DFT results

Task: estimate the HSE06 ΔSCF on r2SCAN+rVV10 geometries result for a C atom (in C9H23HfN3; bonded to 3 H and C; one of 3 alike) of the adsorbed product of the step O-Hf(NEtMe)3* + O → O-Hf(NEtMe)2(NMeCHMe)* + OH (earlier: Hf(NEtMe)4 binds at O-H and loses NEtMe as HNEtMe) on hydroxylated monoclinic HfO2(-111) surface (2.3 terminal OH/nm², 2.3 bridging OH/nm²) (areal coverage of 0.76 per square nanometer) (remark: not checked against measurements; the product may have lower forms).
Answer: C 1s core-level shift vs. C bound to 3 H and another C in gas-phase TEMAH -0.32 eV

Task: estimate the HSE06 ΔSCF on r2SCAN+rVV10 geometries result for a C atom (in a molecule with no bond to the surface; bonded to 2 H and 2 C; one of 2 alike) of intact adsorbed (benzene)(1,3-cyclohexadiene)ruthenium on hydroxylated α-Al2O3(0001), with 15.3 bridging OH per nm² (coverage 0.73 per nm²) (remark: not checked against measurements).
Answer: core-level C 1s binding-energy shift (relative to C bonded to 2 H and 2 C in gaseous Ru(C6H6)(chd)) -0.71 eV